TASK gives tetragonal SnSiGe2 (P-4m2, #115) (ε_biax = -0.75% in the (001) plane) a computed minimum direct band gap of 0.918 eV.
r2SCAN+D3(BJ) predicts that monoclinic ZrHfS3Se (Pm, #6) (ε_[001] = +2%, uniaxial) has a strain energy per atom of 3.749 meV/atom and an applied uniaxial stress (σ > 0 for tension) of 2.560 GPa.
GGA-PBEsol predicts that vacancy-ordered double perovskite cesium zirconium bromide (Fm-3m, #225) has a polycrystalline shear modulus in the Voigt-Reuss-Hill approximation of 6.11 GPa, an isotropic Young's modulus in the Voigt–Reuss–Hill (VRH) scheme of 15.50 GPa, an elastic stiffness c11 of 17.11 GPa, an elastic stiffness c12 of 8.19 GPa and an elastic stiffness c44 of 7.54 GPa.
PET-OMat-S (machine-learned potential) gives triclinic InMnAgSe3 (P1, #1) a bulk modulus B0 of 45 GPa.